compound	space group	system	theory	remark	result
InP	F-43m, #216	Li interstitial at the P-core 90° Shockley partial dislocation, Burgers vector 1/6⟨112⟩, line along ⟨110⟩, glide plane (111), core structure: glide set, with the double-period reconstruction, one defect per 16.7 Å of line	r²SCAN	this method missed its lab check in Si; includes the potential of a charged line, which depends on the cell	defect–dislocation binding energy at EF = EV + 0.49 eV, positive for attraction -0.10 eV; defect–dislocation binding energy at EF = EV + 1.03 eV, positive for attraction 0.55 eV
GaN	P6₃mc, #186	Se_N at an a-type edge threading dislocation, Burgers vector 1/3⟨11-20⟩, line along [0001], glide plane (1-100), core structure: 8 ring, one defect per 10.4 Å of line	dielectric-dependent r²SCAN hybrid on r²SCAN geometries	the same calculation in r2SCAN missed its lab check in Si; the clean core has a lower form, which was corrected for; the core shifts or is rebuilt, so it depends on the defects' spacing	binding energy to the dislocation in charge state +1 (positive = attractive) 2.82 eV
AlN	P6₃mc, #186	Cd_Al at an a-type edge threading dislocation, Burgers vector 1/3⟨11-20⟩, line along [0001], glide plane (1-100), core structure: 4 ring, one defect per 10.0 Å of line	HSE06 on r²SCAN geometries	the same calculation in r2SCAN missed its lab check in Si; the clean core has a lower form, which was corrected for	binding energy to the dislocation in charge state -1 (positive = attractive) 2.21 eV; binding energy to the dislocation in charge state 0 (positive = attractive) 2.66 eV
GaP	F-43m, #216	S dopant on the P sublattice at the Ga-core Lomer dislocation (pure edge), Burgers vector 1/2⟨110⟩, line along ⟨110⟩, glide plane (001), core structure: 5/7 ring, one defect per 15.4 Å of line	HSE06 on r²SCAN geometries	the same calculation in r2SCAN missed its lab check in Si; includes the potential of a charged line, which depends on the cell; the crystal between the cell's cores is strongly sheared	binding energy to the dislocation in charge state +1 (positive = attractive) 1.00 eV
BAs	F-43m, #216	substitutional Fe on the B site at the As-core 90° Shockley partial, Burgers vector 1/6⟨112⟩, line along ⟨110⟩, glide plane (111), core structure: glide set, with the double-period reconstruction, one defect per 13.5 Å of line	r²SCAN	this method missed its lab check in Si; the core shifts or is rebuilt, so it depends on the defects' spacing; the clean dislocation would itself be charged; includes the potential of a charged line, which depends on the cell; an electronic state is unsure	binding energy to the dislocation, positive if they attract, Fermi level 46% of the way up the gap, charge -2 at the core and -1 in the bulk 3.17 eV
Ge	Fd-3m	S on Ge's site at the 30° Shockley partial, Burgers vector 1/6⟨112⟩, line along ⟨110⟩, glide plane (111), core structure: glide set, with its core atoms paired along the line, one defect per 16.1 Å of line	HSE06 on r²SCAN geometries	the same calculation in r2SCAN missed its lab check in Si; an electronic state is unsure	defect–dislocation binding energy at EF = EV + 0.11 eV, positive for attraction 0.73 eV; defect–dislocation binding energy at EF = EV + 0.61 eV, positive for attraction 1.28 eV
GaAs	F-43m, #216	Li interstitial at the As-core Lomer dislocation, Burgers vector 1/2⟨110⟩, line along ⟨110⟩, glide plane (001), core structure: 5/7 ring, one defect per 16.0 Å of line	HSE06 on r²SCAN geometries	the same calculation in r2SCAN missed its lab check in Si; may be much too strong, as the cell's other dislocations add to the shear; includes the potential of a charged line, which depends on the cell; the crystal between the cell's cores is strongly sheared	defect–dislocation binding energy at EF = EV + 0.28 eV, positive for attraction -0.02 eV; defect–dislocation binding energy at EF = EV + 0.69 eV, positive for attraction -0.02 eV
Si	Fd-3m, #227	Cd dopant on the Si lattice site at the Shockley partial with 30° between its line and Burgers vector, Burgers vector 1/6⟨112⟩, line along ⟨110⟩, glide plane (111), core structure: glide set, with its core atoms paired along the line, one defect per 15.4 Å of line	r²SCAN	this method missed its lab check	binding energy to the dislocation (positive = attractive) for a mid-gap Fermi level, charge state 0 at the core and -1 in the bulk 1.16 eV; binding energy to the dislocation in charge state 0 (positive = attractive) 1.24 eV; binding energy to the dislocation in charge state -1 (positive = attractive) 0.95 eV
SiC	P63mc	N on Si's site at the Si core of the basal 90° Shockley partial, 4H polytype, Burgers vector 1/3⟨1-100⟩, line along ⟨11-20⟩, glide plane (0001), core structure: glide set, with the double-period reconstruction, one defect per 12.3 Å of line	r²SCAN	this method missed its lab check in Si	defect–dislocation binding energy at EF = EV + 0.48 eV, positive for attraction 2.90 eV; defect–dislocation binding energy at EF = EV + 2.4 eV, positive for attraction 3.66 eV
Ta	Im-3m, #229	Hf substituting for Ta at a ⟨100⟩ edge dislocation, Burgers vector b = ⟨100⟩, ξ = ⟨011⟩, glide on (011), linear defect density of 1 per 9.3 Å	RPBE on PBEsol geometries	the same calculation in r2SCAN missed its lab check	defect–dislocation binding energy, positive for attraction 1.04 eV
BN	F-43m	interstitial Mg at the perfect screw dislocation, Burgers vector 1/2⟨110⟩, line along ⟨110⟩, lowest core structure found, one defect per 10.2 Å of line	HSE06 on r²SCAN geometries	the same calculation in r2SCAN missed its lab check in Si	defect–dislocation binding energy at EF = EV + 1.71 eV, positive for attraction 5.88 eV; defect–dislocation binding energy at EF = EV + 4.51 eV, positive for attraction 9.07 eV
ZnSe	F-43m	N on Se's site at the Se core of the 30° Shockley partial, Burgers vector 1/6⟨112⟩, line along ⟨110⟩, glide plane (111), lowest core structure found, one defect per 16.0 Å of line	r²SCAN	this method missed its lab check in Si; only the best place tried, as it's hardly bound or is repelled; includes the potential of a charged line, which depends on the cell	binding energy to the dislocation (positive = attractive) for a mid-gap Fermi level, charge state +1 at the core and -1 in the bulk -0.12 eV